{"compound": "orthorhombic GaTmO3", "space_group": "No. 62", "method": "DD-RSH-CAM", "remark": "4f levels left out", "calculated DD-RSH-CAM Eg(min. direct) − Eg(fundamental) [eV]": 0.00}
{"compound": "rhombohedral Sn4GeTe4Se", "space_group": "No. 160", "method": "HSE06+D3", "calculated smallest direct gap [eV]": 0.34, "density ρ [g/cm3]": 6.54, "ΔE vs. competing phases [meV atom⁻¹]": 22}
{"compound": "rhombohedral SnLa2Se", "space_group": "No. 166", "system": "temperature: 300", "method": "Boltzmann equation in r2SCAN", "remark": "without scattering by electrons; metallic, and in good metals electrons carry most of the heat; the lattice part leaves out scattering by electrons, so may be too high", "mean κ_lat at T = 300 K obtained by solving the phonon Boltzmann equation with r2SCAN force constants [W m⁻¹ K⁻¹]": 7.45, "smallest principal value of the lattice thermal conductivity tensor at 300 K calculated with the r²SCAN functional [W m⁻¹ K⁻¹]": 7.26, "r2SCAN anisotropy ratio (max/min) of the lattice thermal conductivity κL at 300 K": 1.04}
{"compound": "chalcopyrite BeSiAs2", "space_group": "No. 122", "method": "r2SCAN+rVV10", "B0 [GPa]": 86}